Computed values

hcp Al (P6_3/mmc, no. 194), substitutional indium impurity, 3.12% In doping by DFT (PBE) => density of states N(E) averaged over approximately EF ± 0.4 eV 0.399 states/eV per atom
Hf2ZrNb2S10 (Cm) by r²SCAN+D3(BJ) => density of states N(E) averaged over approximately EF ± 0.4 eV 0.299 states/eV per atom
Al6Cu2CoIr3 (Amm2, no. 38) by r2SCAN meta-GGA => density of states N(E) averaged over approximately EF ± 0.4 eV 0.329 states/eV per atom
Ta2Se3Te (P3m1, no. 156), selenium-site arsenic (site 2 of 6), site fraction 1/18 by DFT-LDA => density of states N(E) averaged over approximately EF ± 0.4 eV 0.581 states/eV per atom
Ge2SiC (Cm, no. 8), neutral carbon vacancy (site 1 of 2), 32 atoms per supercell by optB88-vdW => density of states N(E) averaged over approximately EF ± 0.4 eV 0.183 states/eV per atom
VHf3Se8 (C2/m, no. 12) by PBE+rVV10L (remark: doubtful) => density of states N(E) averaged over approximately EF ± 0.4 eV 0.452 states/eV per atom
ReW3S8 (Pmm2, no. 25), sulfur-site chlorine (site 4 of 4), 6.25% Cl doping by PBE+D3(BJ) => density of states N(E) averaged over approximately EF ± 0.4 eV 0.144 states/eV per atom
Zr4C3N (Pm-3m, no. 221), neutral zirconium vacancy (next to 4 C and 2 N), 32 atoms per supercell by DFT (PBEsol) => density of states N(E) averaged over approximately EF ± 0.4 eV 0.202 states/eV per atom
L12 Pt3Ni by DFT (PBE) (remark: not the ground state) => density of states N(E) averaged over approximately EF ± 0.4 eV 1.505 states/eV per atom, spin polarization near EF -28.69 %, maximum local spin moment 0.640 Bohr magnetons, isotropically averaged Drude plasma energy 6.952 eV, product of resistivity and electron mean free path, averaged over directions 4.495 10⁻¹⁶ Ω m², alloy formation energy referenced to the Fm-3m phases of nickel and platinum -68.13 meV atom⁻¹
Mo2Zr Laves phase by r2SCAN meta-GGA => density of states N(E) averaged over approximately EF ± 0.4 eV 0.573 states/eV per atom
HfSSe (P-6m2, no. 187), selenium-site chlorine, site fraction 1/8 by PW91 (remark: doubtful) => density of states N(E) averaged over approximately EF ± 0.4 eV 0.267 states/eV per atom
AlAuNi2Sb2 (R3m, no. 160), antimony-site tin (4-fold site), site fraction 1/8 by r2SCAN meta-GGA => density of states N(E) averaged over approximately EF ± 0.4 eV 0.382 states/eV per atom